With r²SCAN, we obtain for the inner-shell 4f electrons of W atoms in cubic W (tungsten) [Pm-3n] (reference: tungsten, in space group 229) a core-electron binding energy (CEBE) measured from the Fermi level of 31.19 eV, a BE shift of -0.21 eV, a core-level shift in the initial-state approximation of -0.23 eV and a final-state contribution to the core-level shift of 0.02 eV. Calculations on the inner-shell 1s electrons of N atoms in tetragonal Ta2CN [P4/mmm] with HSE06 yield a core-electron binding energy (CEBE) measured from the Fermi level of 398.00 eV. Calculations on the Pd 3d core level of C15 CaPd2 [Fd-3m] (reference: palladium, in space group 225) with r²SCAN yield a core-electron binding energy (CEBE) measured from the Fermi level of 335.85 eV, a BE shift of 0.77 eV, a core-level shift in the initial-state approximation of 0.24 eV and a final-state contribution to the core-level shift of 0.53 eV. With r²SCAN, we obtain for the inner-shell 3d electrons of Y atoms in orthorhombic SnAuY2 [Amm2] (reference: yttrium, in space group 194) a core-electron binding energy (CEBE) measured from the Fermi level of 156.50 eV, a BE shift of 0.70 eV, a core-level shift in the initial-state approximation of 0.47 eV and a final-state contribution to the core-level shift of 0.23 eV. Calculations on the inner-shell 3d electrons of Sb atoms in cubic Ru4PrSb12 [Im-3] (reference: antimony, in space group 166) with r²SCAN yield a core-electron binding energy (CEBE) measured from the Fermi level of 527.27 eV, a BE shift of -0.93 eV, a core-level shift in the initial-state approximation of -0.99 eV and a final-state contribution to the core-level shift of 0.06 eV. With r²SCAN, we obtain for the inner-shell 2p electrons of Al atoms in hexagonal Al3Zr5C [P63/mcm] (reference: aluminium, in space group 225) a core-electron binding energy (CEBE) measured from the Fermi level of 71.16 eV, a BE shift of -1.54 eV, a core-level shift in the initial-state approximation of -1.57 eV and a final-state contribution to the core-level shift of 0.02 eV. With r²SCAN, we obtain for the inner-shell 2p electrons of Fe atoms in tetragonal Fe2ZrSi2 [I4/mmm] (reference: LaFePO, in space group 129) a core-electron binding energy (CEBE) measured from the Fermi level of 707.31 eV, a BE shift of 0.51 eV, a core-level shift in the initial-state approximation of 0.64 eV and a final-state contribution to the core-level shift of -0.13 eV. With HSE06, we obtain for the inner-shell 1s electrons of N atoms in ε-tantalum nitride [P-62m] a core-electron binding energy (CEBE) measured from the Fermi level of 397.75 eV. With r²SCAN, we obtain for the C 1s core level of Ta2AlC MAX phase [P63/mmc] (reference: graphite, in space group 194) a core-electron binding energy (CEBE) measured from the Fermi level of 283.16 eV, a BE shift of -1.24 eV, a core-level shift in the initial-state approximation of -0.16 eV and a final-state contribution to the core-level shift of -1.08 eV. With HSE06, we obtain for the Ca 2p3/2 core level of Ca2Pd3Ge [R-3m] a core-electron binding energy (CEBE) measured from the Fermi level of 345.28 eV. With r²SCAN, we obtain for the Sn 3d core level of AuSn2 [Pbca] (reference: white tin, in space group 141) a core-electron binding energy (CEBE) measured from the Fermi level of 484.98 eV, a BE shift of 0.08 eV, a core-level shift in the initial-state approximation of 0.00 eV and a final-state contribution to the core-level shift of 0.09 eV. Calculations on the inner-shell 2p electrons of Ga atoms in orthorhombic Ga8Fe2La [Pbam] (reference: gallium, in space group 64) with r²SCAN yield a core-electron binding energy (CEBE) measured from the Fermi level of 1116.41 eV, a BE shift of 0.01 eV, a core-level shift in the initial-state approximation of -0.07 eV and a final-state contribution to the core-level shift of 0.08 eV. Calculations on the inner-shell 1s electrons of N atoms in gamma′-PdFe3N (reference: TiN, in space group 225) with r²SCAN yield a core-electron binding energy (CEBE) measured from the Fermi level of 397.60 eV, a BE shift of 0.43 eV, a core-level shift in the initial-state approximation of 0.50 eV and a final-state contribution to the core-level shift of -0.06 eV. With HSE06, we obtain for the Zr 3d5/2 core level of ZrGe [Pnma] a core-electron binding energy (CEBE) measured from the Fermi level of 178.48 eV. Calculations on the inner-shell 4f electrons of Ir atoms in tetragonal IrBa2O4 [I4/mmm] (reference: iridium, in space group 225) with r²SCAN yield a core-electron binding energy (CEBE) measured from the Fermi level of 61.44 eV, a BE shift of 0.64 eV, a core-level shift in the initial-state approximation of 0.62 eV and a final-state contribution to the core-level shift of 0.02 eV. With r²SCAN, we obtain for the inner-shell 2p electrons of Ca atoms in tetragonal SnZn2Ca5 [I4/mcm] (reference: calcium, in space group 225) a core-electron binding energy (CEBE) measured from the Fermi level of 345.69 eV, a BE shift of -0.51 eV, a core-level shift in the initial-state approximation of -0.46 eV and a final-state contribution to the core-level shift of -0.05 eV. Calculations on the inner-shell 2p3/2 electrons of Ga atoms in A15 GaNb3 [Pm-3n] with HSE06 yield a core-electron binding energy (CEBE) measured from the Fermi level of 1112.78 eV. Calculations on the inner-shell 2p electrons of Si atoms in L21 TiCo2Si (reference: silicon, in space group 227) with r²SCAN yield a core-electron binding energy (CEBE) measured from the Fermi level of 99.49 eV, a BE shift of 0.70 eV, a core-level shift in the initial-state approximation of 0.76 eV and a final-state contribution to the core-level shift of -0.06 eV. Calculations on the inner-shell 2p3/2 electrons of Si atoms in FeB-type zirconium monosilicide with HSE06 yield a core-electron binding energy (CEBE) measured from the Fermi level of 99.13 eV. With r²SCAN, we obtain for the inner-shell 3d electrons of Ru atoms in B2 ruthenium aluminide (reference: ruthenium, in space group 194) a core-electron binding energy (CEBE) measured from the Fermi level of 278.81 eV, a BE shift of -1.19 eV, a core-level shift in the initial-state approximation of -1.36 eV and a final-state contribution to the core-level shift of 0.16 eV. Calculations on the inner-shell 4f electrons of Ta atoms in L12 Ir3Ta (reference: tantalum, in space group 229) with r²SCAN yield a core-electron binding energy (CEBE) measured from the Fermi level of 23.49 eV, a BE shift of 1.89 eV, a core-level shift in the initial-state approximation of 1.62 eV and a final-state contribution to the core-level shift of 0.28 eV. With HSE06, we obtain for the inner-shell 4f7/2 electrons of W atoms in hexagonal Al2W [P6422] a core-electron binding energy (CEBE) measured from the Fermi level of 30.10 eV. With HSE06, we obtain for the inner-shell 3d5/2 electrons of La atoms in tetragonal Ir4LaB4 [P42/n] a core-electron binding energy (CEBE) measured from the Fermi level of 827.58 eV. Calculations on the inner-shell 2p electrons of V atoms in monoclinic V4Mn3CaO12 [C2/m] (reference: vanadium, in space group 229) with r²SCAN yield a core-electron binding energy (CEBE) measured from the Fermi level of 512.65 eV, a BE shift of 0.55 eV, a core-level shift in the initial-state approximation of 1.41 eV and a final-state contribution to the core-level shift of -0.86 eV. Calculations on the Mn 2p core level of Mn2TiGa [P4/mmm] (reference: ferromagnetic MnP, in space group 62) with r²SCAN yield a core-electron binding energy (CEBE) measured from the Fermi level of 638.36 eV, a BE shift of -0.34 eV, a core-level shift in the initial-state approximation of -0.58 eV and a final-state contribution to the core-level shift of 0.24 eV. Calculations on the inner-shell 4f7/2 electrons of W atoms in cubic Al12W [Im-3] with HSE06 yield a core-electron binding energy (CEBE) measured from the Fermi level of 30.02 eV. With r²SCAN, we obtain for the inner-shell 3d electrons of Ru atoms in hexagonal RuMnAs [P-62m] (reference: ruthenium, in space group 194) a core-electron binding energy (CEBE) measured from the Fermi level of 279.52 eV, a BE shift of -0.48 eV, a core-level shift in the initial-state approximation of -0.69 eV and a final-state contribution to the core-level shift of 0.20 eV. With r²SCAN, we obtain for the inner-shell 3d electrons of Sr atoms in tetragonal Nb5Sr2O9 [P4/mmm] (reference: strontium, in space group 225) a core-electron binding energy (CEBE) measured from the Fermi level of 135.10 eV, a BE shift of 0.90 eV, a core-level shift in the initial-state approximation of -0.26 eV and a final-state contribution to the core-level shift of 1.16 eV. Calculations on the Mo 3d core level of Mo15S19 [P63/m] (reference: molybdenum, in space group 229) with r²SCAN yield a core-electron binding energy (CEBE) measured from the Fermi level of 227.43 eV, a BE shift of -0.47 eV, a core-level shift in the initial-state approximation of -0.34 eV and a final-state contribution to the core-level shift of -0.13 eV. With r²SCAN, we obtain for the Zr 3d core level of Zr3AlN [Cmcm] (reference: zirconium, in space group 194) a core-electron binding energy (CEBE) measured from the Fermi level of 178.82 eV, a BE shift of 0.02 eV, a core-level shift in the initial-state approximation of -0.13 eV and a final-state contribution to the core-level shift of 0.15 eV. With r²SCAN, we obtain for the inner-shell 4f electrons of Pt atoms in monoclinic AuPtTe3 [P21/m] (reference: platinum, in space group 225) a core-electron binding energy (CEBE) measured from the Fermi level of 72.42 eV, a BE shift of 1.35 eV, a core-level shift in the initial-state approximation of 0.57 eV and a final-state contribution to the core-level shift of 0.78 eV. Calculations on the inner-shell 1s electrons of B atoms in AlFe2B2 MAB phase (reference: ZrB2, in space group 191) with r²SCAN yield a core-electron binding energy (CEBE) measured from the Fermi level of 188.09 eV, a BE shift of 0.19 eV, a core-level shift in the initial-state approximation of 0.31 eV and a final-state contribution to the core-level shift of -0.11 eV.